{"formula": "V_O with 2 added H near the a-Al2O3/a-InGaZnO4 interface", "case": "1.5 Å into the amorphous InGaZnO4 from interface 1", "xc": "DFT-r2SCAN", "remark": "one site in one model; a nearby site is lower; a lower state of another sort isn't counted; a lower structure may be missing; the passivant doesn't stay bonded at the defect; includes a wider rearrangement of the stack; not checked against measurements", "binding energy relative to 2 separated H interstitials 4.7 Å deep in amorphous InGaZnO4 (positive for binding), with the Fermi level at the a-InGaZnO4 VBM [eV]": -0.93, "E_B (bound if positive) relative to 2 separate interstitial H atoms at 4.7 Å in a-InGaZnO4, for E_F = E_midgap(a-InGaZnO4) [eV]": -0.93, "H binding energy, positive when bound, referenced to 2 separate H_i 4.7 Å into a-InGaZnO4, E_F at the CBM of a-InGaZnO4 [eV]": -0.93}